First-principles data

r²SCAN+rVV10 run on tetragonal Cu3KO4 (space group P4/mmm) finished: shear modulus = 31 GPa, Young's modulus (Y) = 81 GPa
DFT (r2SCAN) run on rhombohedral PtCoO2 (space group R-3m) finished: shear modulus = 118 GPa, Young's modulus (Y) = 308 GPa
DFT (r2SCAN) run on Heusler SnTiCo2 finished: shear modulus = 92 GPa, Young's modulus (Y) = 234 GPa
r²SCAN+rVV10 run on monoclinic AuAg2SbTe3 (space group Cc) finished: shear modulus = 12 GPa, Young's modulus (Y) = 32 GPa
DFT-PBE run on VNiB2 (space group Pmma) finished: shear modulus = 137 GPa, Young's modulus (Y) = 349 GPa
DFT (r2SCAN) run on RbAuO3 (space group Pm-3m), no spin finished: shear modulus = 63 GPa, Young's modulus (Y) = 160 GPa
DFT (r2SCAN) run on monoclinic IrOsMo (space group P2/m) finished: shear modulus = 215 GPa, Young's modulus (Y) = 537 GPa
r²SCAN+rVV10 run on CsBeVO4 (space group P63) finished: shear modulus = 38 GPa, Young's modulus (Y) = 92 GPa
DFT-PBE run on anticotunnite Li2S finished: shear modulus = 20 GPa, Young's modulus (Y) = 52 GPa
r²SCAN+rVV10 run on BiSeI (space group Pnma) finished: shear modulus = 10 GPa, Young's modulus (Y) = 26 GPa
DFT (r2SCAN) run on tetragonal Pt2WV (space group P4/mmm) finished: shear modulus = 155 GPa, Young's modulus (Y) = 391 GPa
r²SCAN+rVV10 run on cubic OsWSi (space group F-43m) finished: shear modulus = 97.1 GPa, Young's modulus (Y) = 259 GPa
DFT (r2SCAN) run on SrLuCuS3 (space group Cmcm) finished: shear modulus = 25 GPa, Young's modulus (Y) = 65 GPa
DFT (r2SCAN) run on W4Co3B2 (space group Cmmm) finished: shear modulus = 134 GPa, Young's modulus (Y) = 347 GPa
r²SCAN+rVV10 run on tetragonal Ag2CsTe2 (space group I4/mmm) finished: shear modulus = 11 GPa, Young's modulus (Y) = 30 GPa
DFT-PBE run on Ti4Nb3Ga (space group R-3m) finished: shear modulus = 35 GPa, Young's modulus (Y) = 97 GPa
DFT-PBE run on cubic ordered TiTa0.5Nb0.5 (space group F-43m) finished: shear modulus = 28 GPa, Young's modulus (Y) = 79 GPa
DFT-PBE run on orthorhombic Zn5NiLa2 (space group Amm2) finished: shear modulus = 21 GPa, Young's modulus (Y) = 58 GPa
DFT (r2SCAN) run on orthorhombic Be2AuCu3 (space group C222_1) finished: shear modulus = 55 GPa, Young's modulus (Y) = 148 GPa
DFT-PBE run on orthorhombic Ga3Rh (space group Cmcm) finished: shear modulus = 39 GPa, Young's modulus (Y) = 104 GPa
r²SCAN+rVV10 run on Cs2HgSnPo4 (space group C222) finished: shear modulus = 10 GPa, Young's modulus (Y) = 26 GPa
DFT (r2SCAN) run on MnIr2B3 (space group P-62m) finished: shear modulus = 132 GPa, Young's modulus (Y) = 345 GPa
DFT-PBE run on Nb5Ga4 (space group P63/mcm) finished: shear modulus = 90 GPa, Young's modulus (Y) = 226 GPa
DFT-PBE run on β-MnO2 (space group P42/mnm) finished: shear modulus = 103.1 GPa, Young's modulus (Y) = 268 GPa
r²SCAN+rVV10 run on triclinic ScMnSb2O6 (space group P1) finished: shear modulus = 25 GPa, Young's modulus (Y) = 61 GPa
DFT (r2SCAN) run on orthorhombic NiYGe (space group Pnma) finished: shear modulus = 63 GPa, Young's modulus (Y) = 160 GPa
r²SCAN+rVV10 run on monoclinic BiBeBa2N (space group P2_1/m), without spin polarization finished: shear modulus = 7.6 GPa, Young's modulus (Y) = 20.5 GPa
DFT (r2SCAN) run on UO3 (space group Pnma), no spin finished: shear modulus = 39 GPa, Young's modulus (Y) = 99 GPa
DFT (r2SCAN) run on LaGdSb4 (space group Cmc21) finished: shear modulus = 31 GPa, Young's modulus (Y) = 78 GPa
r²SCAN+rVV10 run on tetragonal USrF6 (space group P4_2/m) finished: shear modulus = 20 GPa, Young's modulus (Y) = 53 GPa
DFT-PBE run on KNaCdTe2 (space group P-1) finished: shear modulus = 6 GPa, Young's modulus (Y) = 15 GPa
DFT (r2SCAN) run on trigonal ScSr2P2Cl (space group P-3m1), without spin polarization finished: shear modulus = 31 GPa, Young's modulus (Y) = 78 GPa